{"formula": "ScIn2GaO6", "sg": "R3", "case": "-1.2% biaxial strain in the (0001) plane", "xc": "GGA-PBE", "volume per atom [Å^3/atom]": 12}
{"formula": "Bi₂Ge₂Te₅", "sg": "Cm", "case": "(100)-plane biaxial strain: -1%", "xc": "PET-OMat-S (machine-learned potential)", "volume per atom [Å^3/atom]": 34}